* elementary step CH₃CH* + * → CH₂CH* + H* on θ-CuAl₂(001) with Al termination: RPBE//rev-vdW-DF2 (remark: not checked against measurements) reaction energy at infinite separation of the adsorbed species 0.29 eV
* Si(111)-Cl surface with 5.2 nm⁻² of additional adsorbed Cl on top of one Cl per top Si atom, reaction Cl(g) → Cl(surface), surface area of 1.15 nm² per cell: HSE06//r²SCAN+rVV10 (remark: r2SCAN+rVV10 missed its lab check on metals; a rebuilt layer, which a real surface needn't reach) mean energy change of the reaction on going from zero to this coverage -2.20 eV
* NH adsorbed on OH-terminated amorphous SiO₂ (4.1 OH nm⁻²), molecular adsorption, coverage 0.69 nm⁻²: HSE06-D3//r²SCAN+rVV10 (remark: the same calculation in r2SCAN+rVV10 missed its lab check; one small patch, and a learned potential made the glass; the surface is metastable, as it has a lower form; at best metastable, as a reacted form is lower in r2SCAN+rVV10) adsorption energy (negative if bound) -0.35 eV
* reaction of HF with SiH(OH)(AsH₂)(SiH₃) in water to give SiF(OH)(AsH₂)(SiH₃) and H₂, in pure water, 1 M undissociated molecules, continuum solvation only: PBE0-D3(BJ)/SMD//B3LYP-D4 (remark: checked against only a few measurements; the continuum hydrates HF too weakly) free energy of reaction ΔGr (T = 25 °C) -103.0 kJ mol⁻¹
* a-In–Ga–Zn–O with cation ratio In:Ga:Zn = 1:3:2, O vacancy (charge +1; the missing O was bonded to 1 In, 1 Ga and 1 Zn; nearest metals Ga at 1.7 Å, Zn at 2.0 Å, In at 2.5 Å, Ga at 3.1 Å and In at 3.4 Å): LAK on r²SCAN geometries (remark: not checked against measurements; a learned potential made the glass; this form is never the stable one in HSE06) square root of the second central moment of the full EPR spectrum due to In, Ga and H hyperfine interactions 61.9 mT, standard deviation of the full EPR spectrum due to In, Ga and H hyperfine splittings excluding the largest-contributing nucleus 5.7 mT, effective fraction of the ~170-atom cell over which the spin is delocalised (participation ratio) 0.044
* Zr(CH3) adsorbed on Si-terminated ZrSi2(021) (axes c < a < b): optB88-vdW//rev-vdW-DF2 (remark: the same calculation in rev-vdW-DF2 missed its lab check) formation energy with Zr(s), CH₄(g) and H₂(g) as reference states -0.30 eV
* the gas-phase dissociative ionization e⁻ + C2F5CH=CH2 → CH2CHCF2 + CF3⁺ + 2 e⁻, parent molecule: 3,3,4,4,4-pentafluoro-1-butene: r²SCAN-D4//ωB97X-D3(BJ) thermochemical threshold Eth(0 K) 12.22 eV
* 4H-silicon carbide, Be_C, C(k) site, total magnetization 3 μ_B (q = +1) and 2 μ_B (q = 0): DD-r²SCAN (remark: one charge is never the lowest (negative U); the same atoms are lower as another defect; the spin is unsure; such values missed their lab check) reorganization energy in charge state +1, from the optimized geometry of charge state 0 0.47 eV, Huang–Rhys S of the final charge state +1 after a vertical transition at the geometry of charge state 0 8.6, effective vibrational quantum ħΩ at charge +1 along the generalized coordinate Q between charge states +1 and 0 49 meV, reorganization energy in charge state 0, from the optimized geometry of charge state +1 0.48 eV, Huang–Rhys S of the final charge state 0 after a vertical transition at the geometry of charge state +1 8.6, effective vibrational quantum ħΩ at charge 0 along the generalized coordinate Q between charge states +1 and 0 49 meV
* cyclo[CH₂CH₂CH₂CHCHCH](ads) on Rh(111): optB88-vdW//rev-vdW-DF2 (remark: the same calculation in rev-vdW-DF2 missed its lab check) reaction energy of formation from gaseous CH₄ and gaseous H₂ 3.89 eV
* a (111) superlattice of perovskite SrTiO3 and SrSnO3, 3 and 1 cation planes in turn, stress-free, space group C2/m, pseudocubic axes a ≤ b ≤ c, single domain at 0 K and fixed strain: LDA (remark: the same calculation in r2SCAN+rVV10 missed its lab check; its symmetry isn't settled; omits the quantum motion that keeps real SrTiO3 non-polar) smallest principal component of the static permittivity tensor 49.4, intermediate principal static dielectric constant 84.8, largest principal static dielectric constant 122
* C-type yttrium oxide, Moᵢ, each chemical potential set to the energy per atom of the pure element: HSE06 (remark: a lower state may be missing; an unsure finite-size correction; a hybrid suits this metal reservoir poorly; not checked against measurements) defect formation energy of the +6 charge state for EF at the valence band edge -8.49 eV
* vacuum-separated Hf₀.₅Zr₀.₅O₂ (101) slab containing 5 cation planes and constructed from the tetragonal structure (space group P42/nmc), 3.6 × 3.6 × 5.2 Å cell setting, Hf/Zr ordered in alternate layers, 1 excess O bound as peroxide per 45 Å² of each surface: one-shot HSE06 on r²SCAN+rVV10 orbitals and geometries (remark: not checked against measurements; the k-mesh can miss a band edge) Eea relative to the bulk conduction-band edge (mean of both sides) 2.92 eV
* body-centred cubic molybdenum (110) surface carrying one chlorine adatom per surface cell, lateral cell area of 112 Å²: r2SCAN (remark: not checked against measurements) k∥-conserving fraction of electron reflection 0.82, fraction of electrons undergoing interband reflection 0.17
* α-alumina, V_O–Ge_Al center, charge 0, spin 1/2, about C1 symmetry, nucleus: Al with 5 O at 1.82 to 1.98 Å, 3.18 Å from the atom with the most spin: PBEsol on HSE06 geometries ²⁷Al CQ 3.71 MHz, atomic spin population (Voronoi partitioning) 0.103 electrons
* the reaction SiClCH3* → SiCH3* + Cl* on Si-terminated CoSi2(111): optB88-vdW//rev-vdW-DF2 (remark: not checked against measurements) reaction energy at infinite separation of the adsorbed species 0.20 eV
* YCuAl [P-62m], r2SCAN structure: r²SCAN+SOC + Boltzmann transport with a constant mean free path (remark: the same calculation in r2SCAN missed its lab check) ordinary low-field Hall coefficient RH for B ∥ a at 295 K (negative for electrons) 1.35 ×10⁻¹⁰ m³/C, ordinary weak-field Hall coefficient at 295 K with the field along the c axis (negative for electron-like carriers) 0.798 ×10⁻¹⁰ m³/C, 295 K ordinary Hall coeff. (low field, avg. over directions, − for electrons, + for holes) 1.16 ×10⁻¹⁰ m³/C
* sinoite (disilicon dinitride oxide), C_N, charge +1, atom: Si with 1 O at 1.61 Å, 2 N at 1.71 to 1.72 Å and 1 C at 1.84 Å, 1.8 Å from the defect: r2SCAN ground-state Bader charge of Si 3.08 e
* GaN (0001) face bearing H₂O on one in four first-layer Ga atoms and OH on all the others, once it has adsorbed 5.7 HF/nm², surface area of 1.05 nm² per cell: HSE06//r²SCAN+rVV10 (remark: a rebuilt layer, which a real surface needn't reach; the polar slab has an unscreened field; the starting surface has a lower form) surface-modification-induced change in vacuum level relative to the electrostatic potential at the slab center 0.54 eV
* zinc- and silicon-codoped wurtzite AlN, with 8.33% and 8.33% of cation sites occupied, respectively, (0001) epitaxial film, +3% biaxial strain, alloy modeled by one Al₄₀Zn₄Si₄N₄₈ SQS: r2SCAN (remark: not checked against measurements) c-axis longitudinal acoustic velocity with piezoelectric stiffening 10.00 km/s
* BaTiO₃ perovskite, sp. gr. R3m, zero-stress lattice held fixed, one domain at 0 K, pseudocubic a, b, c from shortest to longest: r²SCAN+rVV10 with its own Born charges and ε∞ (remark: this method missed its lab check; the cell is polar, so this may be a frozen ferroelectric's response) total (electronic + ionic) dielectric constant along a 47.7, b-axis static dielectric constant 47.7, zero-frequency relative permittivity for E ∥ c 46.5
* B2 CdAg: LAK (remark: not checked against measurements; the lattice has imaginary phonons at 295 K in one or more functionals) Sharvin conductance per unit area through the (001) plane 0.822 ×10¹⁵ S/m², Sharvin conductance per unit area through the (110) plane 0.801 ×10¹⁵ S/m², Sharvin conductance per unit area through the (111) plane 0.851 ×10¹⁵ S/m², ⟨G/A⟩ in the ballistic limit, averaged over all plane normals 0.822 ×10¹⁵ S/m²
* YAl [Pm-3m], r2SCAN structure: r²SCAN + Boltzmann transport with a constant mean free path (remark: not checked against measurements) transverse orbital magnetoresistance ratio averaged over three axes for field times mean free path of 100 T nm 0.66 %, transverse orbital magnetoresistance ratio averaged over three axes for field times mean free path of 1000 T nm 39 %, ordinary (orbital) longitudinal magnetoresistance averaged over three axes at a field–mean-free-path product of 100 T nm 0.070 %, ordinary (orbital) longitudinal magnetoresistance averaged over three axes at a field–mean-free-path product of 1000 T nm 1.1 %
* bixbyite indium oxide [Ia3̄], C_In, host In site symmetry: C2, defect charge: +1, relaxed C position: off-site, akin to an interstitial-vacancy complex: r2SCAN (remark: rough, as an atom is too loosely held to be harmonic) C self-force constant along the softest principal axis 23.8 eV/Å², middle eigenvalue of the on-site force-constant matrix of C 56.5 eV/Å², on-site force constant of C along the stiffest direction 69.7 eV/Å²
* beta-silicon nitride, B_Si, lowest-energy configuration for each charge state: DD-r²SCAN (remark: the supercell may bias an open shell's anisotropy; not checked against measurements) lowest eigenvalue of the elastic dipole tensor in charge state 0 (positive for lattice expansion) -15.6 eV, second-largest principal component of the elastic dipole tensor for charge state 0 (positive if the defect expands the lattice) -8.6 eV, largest principal value of the elastic dipole tensor in charge state 0 (positive for lattice expansion) -6.9 eV